revPBE0 run on monoclinic KTlS (P2₁/m, no. 11) finished: calculated lowest direct band-gap energy E_dir = 3.217 eV, modulus of rigidity (Hill average) = 8.12 GPa, E_Hill = 20.45 GPa, Poisson's ratio (Hill) = 0.260, isotropic aggregate V_P = 2.365 km s⁻¹, transverse wave speed c_T in a polycrystalline solid = 1.347 km s⁻¹
TM run on cubic antiperovskite Mg₃NP finished: E_form = -0.8 eV atom⁻¹
DFT-PBEsol run on orthorhombic lutetium sesquisulfide (Fddd, no. 70), using the Y₂S₃ cell parameters finished: mean nearest-neighbor separation = 2.665 angstrom, Lu-site bond length averaged over the 6 nearest neighbours = 2.703 angstrom
DFT-r2SCAN run on tetragonal LiAg₂SbS₄ (I4̄, no. 82), uniaxial strain ε = -1% along [110] finished: calculated lowest direct band-gap energy E_dir = 1.169 eV